Computed values

Task: estimate the PBEsol result for Si: the Si(001) surface with 1 B, 1 P, 1 Si and 1 H added, structure 253c9a.
Answer: E_rel (start = 0) -2.53 eV